Computed values

According to r2SCAN+rVV10, ordered Mg₀.₄Cd₀.₆Te₀.₂S₀.₈(001) (space group I-4m2, No. 119) has a surface energy of 0.61 J/m².
According to r²SCAN, ordered Mg₀.₈₇₅Cd₀.₀₆₂₅Zn₀.₀₆₂₅O(001) (space group P4/mmm, No. 123) has a surface energy of 0.97 J/m².
At the r2SCAN+rVV10 level, HP₂(201) (space group C2/m, No. 12) shows a surface energy of 0.20 J/m².
At the r²SCAN level, CaCu₅(20-21) (space group P6/mmm, No. 191) shows a surface energy of 1.34 J/m².
According to r2SCAN+rVV10, the (0001) surface plane of tungstenite (tungsten(IV) sulfide) (space group P6₃/mmc, No. 194) has a surface energy of 0.19 J/m².
According to r²SCAN, Al₃Sc₅(131) (space group C2/m, No. 12) has a surface energy of 1.42 J/m².
At the r2SCAN+rVV10 level, AgAsRb₂(100) (space group Cmcm, No. 63) shows a surface energy of 0.33 J/m².
According to r²SCAN, the (001) surface of Sc3Pt4In (space group Pmma) has a surface energy of 1.19 J/m².
According to r2SCAN+rVV10, ordered PrTe₀.₅S₀.₅(01-15) (space group R3m, No. 160) has a surface energy of 0.88 J/m².
At the r2SCAN+rVV10 level, BaGe₂P₂(101) (space group P4₂mc, No. 105) (remark: may be polar) shows a surface energy of 0.85 J/m².
According to r2SCAN+rVV10, the (10-10) surface of HoAu3Al7 (space group R-3c) has a surface energy of 1.65 J/m².
At the GGA-PBEsol level, MnP-type tungsten monophosphide(011) shows a surface energy of 1.90 J/m².
According to r2SCAN+rVV10, AsCuNa₂(110) (space group Cmcm, No. 63) has a surface energy of 0.59 J/m².
According to r2SCAN+rVV10, the (111) surface of NaTlS3 (space group Cmc21) has a surface energy of 0.28 J/m².
At the r²SCAN level, the (11-1) surface plane of terbium orthotantalate (TbTaO₄) (space group P2/c, No. 13) shows a surface energy of 0.98 J/m².
At the r²SCAN level, CuOZr₆(121) (space group P-1, No. 2) shows a surface energy of 1.64 J/m².